HSE06 hybrid DFT predicts that pyrite-type SiN2 has a calculated largest gap near E_F of 6.768 eV and a calculated energy gap between occupied and unoccupied states of 6.768 eV.

DFT (PBEsol) gives the (110) surface of Ta3Mo2Fe in P4/mmm (8.9 Å film) a vacuum work function of 4.69 eV.

DFT (PBEsol) predicts that Mg4La3 in I4/mmm has a density of states within about 0.4 eV of the Fermi energy of 0.990 states/eV per atom.

r2SCAN meta-GGA predicts that the (11-20) facet of rhombohedral VMoMnFeAl in R3m, no. 160 (4.1-Å-thick slab) has a γ_surf of 2.73 J/m².

vdW-DF-cx predicts that the (001) facet of ullmannite-type IrSbSe in P2_13, no. 198 (6.2-Å-thick slab) has an electron affinity χ of 4.50 eV.

rev-vdW-DF2 predicts that Pt substituting for Sc in rock-salt ScSe in Fm-3m (1 in 16) has a density of states within about 0.4 eV of the Fermi energy of 0.599 states/eV per atom.

HSE12 gives H2MnOCl2 in Pnma a max. atomic spin moment m_s of 4.613 μ_B.

WC gives YCuP in I41md a density of states within about 0.2 eV of the Fermi energy of 0.444 states/eV per atom.